r2SCAN+rVV10+SOC gives AgC5N6H3 in P21/c (-1.2% uniaxial strain along [001]) a calculated minimum direct band gap of 1.841 eV.